When the Rh-Au-Zn compound RhAu2Zn3 in P4/mmm, no. 123 is calculated with PET-OMat-S (machine-learned potential), the atomic volume is 15.4 Å³/atom. When YMoN3 in Pmc21 is calculated with DFT-PBEsol, the atomic volume is 12.7 Å³/atom. When the Mg-Sc-Zr compound MgSc4Zr in P4/mmm, no. 123 is calculated with DFT-PBEsol, the atomic volume is 23.0 Å³/atom. When Y6In2GaP3 in C2/m (+1% biaxial strain in the (010) plane) is calculated with r2SCAN-L, the atomic volume is 25.9 Å³/atom. When the Mo-Al compound Mo2Al in I4/mmm, no. 139 is calculated with r2SCAN-L, the atomic volume is 15.5 Å³/atom. When B2AsN in P-4m2, no. 115 (+1% biaxial strain in the (001) plane) is calculated with DFT-r2SCAN, the atomic volume is 9.7 Å³/atom. We ran r2SCAN-L on the Pt-Pd compound Pt2Pd3 in I4/mmm, no. 139 (+0.5% biaxial strain in the (110) plane) and found that its atomic volume is 15.4 Å³/atom. We ran DFT-r2SCAN on AuSi2P3 in Imm2, no. 44 and found that its atomic volume is 19.1 Å³/atom.